First-principles data

formula & symmetry & system & theory & remark & result \\
\hline
hafnium disilicide (HfSi2) & Cmcm, no. 63 & freestanding (010) thin film (t = 3.16 nm), 21 atomic layers, both faces Si-terminated and cut 2.10 Å above the next Hf layer, 300 K, current along [100] & RPBE on rescaled r2SCAN geometries & not checked against measurements & Sharvin conductance per unit width with E_F shifted by -0.2 eV 15.7 G₀/nm; Sharvin conductance per unit width with E_F shifted by -0.1 eV 15.6 G₀/nm; Sharvin conductance per unit width with E_F shifted by +0.1 eV 15.6 G₀/nm; Sharvin conductance per unit width with E_F shifted by +0.2 eV 18.1 G₀/nm \\
Cu2Al3 & P-3m1, no. 164 & freestanding (0001) thin film (t = 0.5 nm), 5 atomic layers, both faces Al-terminated and cut 0.95 Å above the next Cu layer, 300 K, current along [11-20] & RPBE on rescaled r2SCAN geometries & not checked against measurements & Sharvin conductance per unit width with E_F shifted by -0.2 eV 6.97 G₀/nm; Sharvin conductance per unit width with E_F shifted by -0.1 eV 6.91 G₀/nm; Sharvin conductance per unit width with E_F shifted by +0.1 eV 5.65 G₀/nm; Sharvin conductance per unit width with E_F shifted by +0.2 eV 5.37 G₀/nm \\
Ni2Al3 & P-3m1 & free-standing 0.4 nm thick (11-20) film, 2 atomic layers, 300 K, current along [1-100] & RPBE on rescaled r2SCAN geometries & not checked against measurements & ballistic conductance per unit width G/W 5.81 G₀/nm; area-specific ballistic conductance G_bal/A 1.11 ×10¹⁵ S/m²; bulk-normalized ballistic conductance per area 1.89; CRTA conductivity divided by the bulk value at identical τ 1.25 \\
Al3Ir & P63/mmc & free-standing 1.94 nm thick (10-10) film, 16 atomic layers, both faces Al-terminated, 300 K, current along [1-210] & PBEsol + non-self-consistent spin-orbit coupling on rescaled r2SCAN geometries & not checked against measurements; partly reconstructed from the ideal cut & Sharvin conductance per unit width with E_F shifted by -0.2 eV 11.2 G₀/nm; Sharvin conductance per unit width with E_F shifted by -0.1 eV 10.2 G₀/nm; Sharvin conductance per unit width with E_F shifted by +0.1 eV 8.90 G₀/nm; Sharvin conductance per unit width with E_F shifted by +0.2 eV 7.81 G₀/nm \\
ruthenium monosilicide (RuSi) & Pm-3m, no. 221 & freestanding (110) thin film (t = 2.27 nm), 11 atomic layers, 300 K, current along [1-10] & PBEsol + non-self-consistent spin-orbit coupling on rescaled r2SCAN geometries & not checked against measurements & ballistic conductance per unit width G/W 11.9 G₀/nm; area-specific ballistic conductance G_bal/A 0.406 ×10¹⁵ S/m²; bulk-normalized ballistic conductance per area 0.943; CRTA conductivity divided by the bulk value at identical τ 0.692 \\
Cu3Al & Pmmn, no. 59 & freestanding (100) thin film (t = 0.42 nm), with the a axis shorter than b, 2 atomic layers, 300 K, current along [001] & r2SCAN meta-GGA & not checked against measurements & Sharvin conductance per unit width with E_F shifted by -0.2 eV 4.71 G₀/nm; Sharvin conductance per unit width with E_F shifted by -0.1 eV 5.31 G₀/nm; Sharvin conductance per unit width with E_F shifted by +0.1 eV 6.74 G₀/nm; Sharvin conductance per unit width with E_F shifted by +0.2 eV 6.54 G₀/nm \\
tantalum nitride (TaN) & Fm-3m, no. 225 & freestanding (110) thin film (t = 0.78 nm), 5 atomic layers, 300 K, current along [001] & RPBE on rescaled r2SCAN geometries & not checked against measurements & ballistic conductance per unit width G/W 7.92 G₀/nm; area-specific ballistic conductance G_bal/A 0.783 ×10¹⁵ S/m²; bulk-normalized ballistic conductance per area 0.539; CRTA conductivity divided by the bulk value at identical τ 0.273; G↑/(G↑ + G↓) in the ballistic limit (↑ = majority spin) 50 % \\
Pd2Si & P-62m & free-standing 1.68 nm thick (10-10) film, 21 atomic layers, both faces Pd-terminated and cut 0.34 Å above the next Si layer, 300 K, current along [0001] & r2SCAN meta-GGA & not checked against measurements & ballistic conductance per unit width G/W 6.87 G₀/nm; area-specific ballistic conductance G_bal/A 0.316 ×10¹⁵ S/m²; bulk-normalized ballistic conductance per area 0.674; CRTA conductivity divided by the bulk value at identical τ 0.495 \\
Os & P63/mmc & free-standing 3.01 nm thick (11-20) film, 22 atomic layers, 300 K, current along [0001] & PBEsol on rescaled r2SCAN geometries & not checked against measurements; functionals differ widely on its moments & Sharvin conductance per unit width with E_F shifted by -0.2 eV 39.2 G₀/nm; Sharvin conductance per unit width with E_F shifted by -0.1 eV 38.1 G₀/nm; Sharvin conductance per unit width with E_F shifted by +0.1 eV 39.7 G₀/nm; Sharvin conductance per unit width with E_F shifted by +0.2 eV 38.4 G₀/nm \\
Pd2Al3 & P-3m1 & free-standing 1.17 nm thick (10-10) film, 10 atomic layers, both faces Al-terminated, 300 K, current along [1-210] & RPBE on rescaled r2SCAN geometries & not checked against measurements & ballistic conductance per unit width G/W 7.09 G₀/nm; area-specific ballistic conductance G_bal/A 0.463 ×10¹⁵ S/m²; bulk-normalized ballistic conductance per area 0.849; CRTA conductivity divided by the bulk value at identical τ 0.734 \\
NbAs & I41md & free-standing 0.68 nm thick (112) film, 6 atomic layers, unlike faces with the top one Nb-terminated, with 3.2 Cl atoms/nm² adsorbed in an ordered layer on the top face, 300 K, current along [11-1] & PBEsol on rescaled r2SCAN geometries & not checked against measurements; functionals differ widely on its moments & ballistic conductance per unit width G/W 2.89 G₀/nm; area-specific ballistic conductance G_bal/A 0.332 ×10¹⁵ S/m²; bulk-normalized ballistic conductance per area 10.2; CRTA conductivity divided by the bulk value at identical τ 5.29; G↑/(G↑ + G↓) in the ballistic limit (↑ = majority spin) 54 %; ballistic conductance relative to the clean film along the same crystal direction 0.791 \\
Pt2Si & I4/mmm & free-standing 1.29 nm thick (001) film, 9 atomic layers, both faces Si-terminated, 300 K, current along [010] & RPBE on rescaled r2SCAN geometries & not checked against measurements & ballistic conductance per unit width G/W 6.34 G₀/nm; area-specific ballistic conductance G_bal/A 0.376 ×10¹⁵ S/m²; bulk-normalized ballistic conductance per area 0.770; CRTA conductivity divided by the bulk value at identical τ 0.517 \\
ZrSi2 & Cmcm & free-standing 3.22 nm thick (010) film, 21 atomic layers, both faces Si-terminated and cut 2.14 Å above the next Zr layer, 300 K, current along [001] & PBEsol on rescaled r2SCAN geometries & not checked against measurements & Sharvin conductance per unit width with E_F shifted by -0.2 eV 17.5 G₀/nm; Sharvin conductance per unit width with E_F shifted by -0.1 eV 17.4 G₀/nm; Sharvin conductance per unit width with E_F shifted by +0.1 eV 16.5 G₀/nm; Sharvin conductance per unit width with E_F shifted by +0.2 eV 15.6 G₀/nm \\
titanium nitride (TiN) & Fm-3m, no. 225 & freestanding (100) thin film (t = 1.06 nm), 5 atomic layers, with 5.6 N atoms/nm² adsorbed in an ordered layer on the top face, 300 K, current along [001] & PBEsol on rescaled r2SCAN geometries & not checked against measurements & Sharvin conductance per unit width with E_F shifted by -0.2 eV 12.4 G₀/nm; Sharvin conductance per unit width with E_F shifted by -0.1 eV 13.2 G₀/nm; Sharvin conductance per unit width with E_F shifted by +0.1 eV 13.9 G₀/nm; Sharvin conductance per unit width with E_F shifted by +0.2 eV 14.1 G₀/nm \\
Au & Fm-3m & free-standing 1.19 nm thick (111) film, 5 atomic layers, with 6.8 N atoms/nm² adsorbed in an ordered layer on the top face, 300 K, current along [10-1] & RPBE on rescaled r2SCAN geometries & not checked against measurements & Sharvin conductance per unit width with E_F shifted by -0.2 eV 8.27 G₀/nm; Sharvin conductance per unit width with E_F shifted by -0.1 eV 8.05 G₀/nm; Sharvin conductance per unit width with E_F shifted by +0.1 eV 7.81 G₀/nm; Sharvin conductance per unit width with E_F shifted by +0.2 eV 8.23 G₀/nm \\
MoP & P-6m2 & free-standing 0.65 nm thick (11-20) film, 4 atomic layers, with 5.6 N atoms/nm² adsorbed in an ordered layer on the top face, 300 K, current along [0001] & PBEsol on rescaled r2SCAN geometries & not checked against measurements; functionals differ widely on its moments & Sharvin conductance per unit width with E_F shifted by -0.2 eV 4.56 G₀/nm; Sharvin conductance per unit width with E_F shifted by -0.1 eV 5.31 G₀/nm; Sharvin conductance per unit width with E_F shifted by +0.1 eV 4.87 G₀/nm; Sharvin conductance per unit width with E_F shifted by +0.2 eV 5.08 G₀/nm \\
molybdenum disilicide (MoSi2) & I4/mmm, no. 139 & freestanding (101) thin film (t = 1.19 nm), 12 atomic layers, both faces Si-terminated and cut 0.99 Å above the next Mo layer, with 7.4 N atoms/nm² adsorbed in an ordered layer on the top face, 300 K, current along [010] & RPBE on rescaled r2SCAN geometries & not checked against measurements; partly reconstructed from the ideal cut & ballistic conductance per unit width G/W 5.35 G₀/nm; area-specific ballistic conductance G_bal/A 0.347 ×10¹⁵ S/m²; bulk-normalized ballistic conductance per area 3.11; CRTA conductivity divided by the bulk value at identical τ 1.46; ballistic conductance relative to the clean film along the same crystal direction 0.714 \\
cobalt (Co) & Fm-3m, no. 225 & freestanding (110) thin film (t = 1.84 nm), 15 atomic layers, 300 K, current along [1-10] & RPBE on rescaled PBEsol geometries & not checked against measurements; a lower magnetic state may have been missed & ballistic conductance per unit width G/W 31.5 G₀/nm; area-specific ballistic conductance G_bal/A 1.30 ×10¹⁵ S/m²; bulk-normalized ballistic conductance per area 0.813; CRTA conductivity divided by the bulk value at identical τ 0.805; G↑/(G↑ + G↓) in the ballistic limit (↑ = majority spin) 41 % \\
niobium (Nb) & Im-3m, no. 229 & freestanding (110) thin film (t = 1.17 nm), 5 atomic layers, with 6.4 H atoms/nm² adsorbed in an ordered layer on the top face, 300 K, current along [1-1-1] & r2SCAN meta-GGA & not checked against measurements & ballistic conductance per unit width G/W 17.9 G₀/nm; area-specific ballistic conductance G_bal/A 1.18 ×10¹⁵ S/m²; bulk-normalized ballistic conductance per area 0.638; CRTA conductivity divided by the bulk value at identical τ 0.458; ballistic conductance relative to the clean film along the same crystal direction 0.864 \\
dinickel silicide (Ni2Si) & Pnma, no. 62 & freestanding (001) thin film (t = 1.05 nm), 18 atomic layers, both faces Ni-terminated and cut 0.64 Å above the next Si layer, 300 K, current along [100] & RPBE on rescaled r2SCAN geometries & not checked against measurements & Sharvin conductance per unit width with E_F shifted by -0.2 eV 5.54 G₀/nm; Sharvin conductance per unit width with E_F shifted by -0.1 eV 6.70 G₀/nm; Sharvin conductance per unit width with E_F shifted by +0.1 eV 6.74 G₀/nm; Sharvin conductance per unit width with E_F shifted by +0.2 eV 6.77 G₀/nm \\
PtAl & P2_13, no. 198 & freestanding (100) thin film (t = 1.22 nm), 10 atomic layers, both faces Al/Pt-terminated and cut 0.92 Å above the next Al/Pt layer, with 4.2 Cl atoms/nm² adsorbed in an ordered layer on the top face, 300 K, current along the more conductive in-plane <100> axis & PBEsol on rescaled r2SCAN geometries & not checked against measurements & Sharvin conductance per unit width with E_F shifted by -0.2 eV 5.37 G₀/nm; Sharvin conductance per unit width with E_F shifted by -0.1 eV 3.52 G₀/nm; Sharvin conductance per unit width with E_F shifted by +0.1 eV 4.74 G₀/nm; Sharvin conductance per unit width with E_F shifted by +0.2 eV 4.92 G₀/nm \\
Pt2Al3 & P-3m1, no. 164 & freestanding (10-10) thin film (t = 1.9 nm), 16 atomic layers, both faces Al-terminated, 300 K, current along [1-210] & PBEsol on rescaled r2SCAN geometries & not checked against measurements & ballistic conductance per unit width G/W 9.66 G₀/nm; area-specific ballistic conductance G_bal/A 0.395 ×10¹⁵ S/m²; bulk-normalized ballistic conductance per area 0.815; CRTA conductivity divided by the bulk value at identical τ 0.750 \\
CoSi & P213 & free-standing 1.75 nm thick (100) film, 32 atomic layers, both faces Co/Si-terminated and cut 0.87 Å above the next Co/Si layer, with 5.2 F atoms/nm² adsorbed in an ordered layer on the top face, 300 K, current along the more conductive in-plane <100> axis & PBEsol + non-self-consistent spin-orbit coupling on rescaled r2SCAN geometries & not checked against measurements; functionals differ widely on its moments & ballistic conductance per unit width G/W 4.84 G₀/nm; area-specific ballistic conductance G_bal/A 0.214 ×10¹⁵ S/m²; bulk-normalized ballistic conductance per area 2.88; CRTA conductivity divided by the bulk value at identical τ 2.05; ballistic conductance relative to the clean film along the same crystal direction 0.862 \\
Ru2Al3 & I4/mmm, no. 139 & freestanding (110) thin film (t = 0.87 nm), 4 atomic layers, 300 K, current along [1-10] & RPBE on rescaled r2SCAN geometries & not checked against measurements & ballistic conductance per unit width G/W 5.75 G₀/nm; area-specific ballistic conductance G_bal/A 0.506 ×10¹⁵ S/m²; bulk-normalized ballistic conductance per area 1.01; CRTA conductivity divided by the bulk value at identical τ 0.683 \\